First-principles data

When monolayer SnS2 on WSi2(110) is calculated with r2SCAN+rVV10 (remark: the sheet didn't stay whole), the unrelaxed interfacial cleavage energy is 3.013 J/m^2, the vertical distance between the monolayer and the surface is 2.283 Å, the work function Φ of the contact is 4.275 eV and the vacuum-level shift ΔE_vac upon sheet adsorption is 1.170 eV. When the Ge–GeSn (12.5% Sn) heterointerface, coherently strained to (110)-oriented Ge is calculated with HSE06 with spin–orbit coupling, the conduction band offset (Ge0.875Sn0.125 relative to Ge) is -0.185 eV, the valence band offset (Ge relative to Ge0.875Sn0.125) is -0.266 eV, the calculated Eg(Ge) is 0.716 eV and the calculated Eg(Ge0.875Sn0.125) is 0.266 eV. When a Pt2Si(112) [I4/mmm] contact on SrHCl(001) [P4/nmm] is calculated with r2SCAN+rVV10 with HSE06 band edges (remark: this method failed a lab check: a barrier's change between two metals on one substrate), the n-type barrier height is 3.10 eV and the p-type barrier height is 1.95 eV. We ran r2SCAN with HSE06 band edges on crystalline Mo3ZrN4 on amorphous HfO2 with 7 O/nm² between them (remark: a learned potential made the glass; doubtful) and found that its p-type barrier height is 3.783 eV. We ran r2SCAN with HSE06 band edges on AuCu/Ge(111) (remark: this method failed its lab check) and found that its n-type barrier height is 0.72 eV and its p-type barrier height is -0.07 eV. When the largely disordered AuZr/a-HfO2 interface, interfacial oxygen 4.5 nm⁻² is calculated with r2SCAN meta-GGA (remark: a learned potential made the glass), the Φm,vac (separated metal slab) is 4.309 eV. When NiSi2/InGaP2(001) is calculated with r2SCAN with HSE06 band edges (remark: this method failed a lab check: a barrier's change between two contacts on one III–V crystal; this method failed a lab check: a barrier's change between two nitrides or other such compounds on Si or Ge), the n-type barrier height is 1.13 eV and the p-type barrier height is 0.61 eV. When Zn3P2(001) [P4_2/nmc] covered by NbC(100) [Fm-3m] is calculated with r2SCAN+rVV10 (remark: this method failed a lab check: work of separation), the interface separation energy is 0.72 J/m^2. We ran r2SCAN+rVV10 with HSE06 band edges on a LuRh2(110) [Fd-3m] contact on CdZnTe2(100) [P-4m2] [zincblende (110)] (remark: this method failed a lab check: a barrier's change between two metals on one substrate) and found that its n-type barrier height is 0.61 eV and its p-type barrier height is 0.92 eV. When Pnma La2TiO5(001) on Fm-3m SnTe(110) is calculated with r2SCAN+rVV10, the interface separation energy is 0.59 J/m^2, the shortest nearest-neighbor distance across the interface is 2.07 Å and the interfacial dipole shift is -1.58 eV. We ran r2SCAN with HSE06 band edges on Ru/BAs(001) (remark: this method failed a lab check: a barrier's change between two contacts on one III–V crystal; this method failed a lab check: a barrier's change between two nitrides or other such compounds on Si or Ge) and found that its n-type barrier height is 1.28 eV and its p-type barrier height is 0.48 eV. When As_Ge or As_Si substitutional defect at the NiSi0.5Ge0.5(10-1)/Si0.5Ge0.5(111) interface (1.88×10¹⁴ per cm²) is calculated with r2SCAN meta-GGA (remark: an idealized interface; this method failed its lab check), the relative energy when substituting for Si in the first NiSi0.5Ge0.5 atomic layer (main interface site = 0) is 0.48 eV and the energy at the Ge site in bulk NiSi0.5Ge0.5 relative to the main interface site is 0.63 eV. When CaO2(001) [I4/mmm] covered by CuAl2(110) [I4/mcm] is calculated with r2SCAN+rVV10, the shortest nearest-neighbor distance across the interface is 1.69 Å and the interfacial dipole shift is 0.64 eV. When a Cr2AlC(0001) [P6_3/mmc] contact on Bi2Al4O9(010) [Pbam] is calculated with r2SCAN+rVV10 with HSE06 band edges (remark: this method failed a lab check: a barrier's change between two metals on one substrate), the n-type barrier height is 1.23 eV and the p-type barrier height is 2.63 eV. When P-6m2 WC(10-10) on 4H SiC(10-10) is calculated with r2SCAN+rVV10 with HSE06 band edges (remark: this method failed a lab check: a barrier's change between two metals on one substrate), the n-type barrier height is 1.24 eV and the p-type barrier height is 1.90 eV. When the Sc2Te3(001) [Fddd]/AlGaAs2(100) [P-4m2] [zincblende (110)] heterointerface is calculated with r2SCAN+rVV10 with HSE06 band edges, the valence band offset (Sc2Te3 relative to AlGaAs2) is 0.54 eV and the conduction band offset (Sc2Te3 relative to AlGaAs2) is -0.89 eV.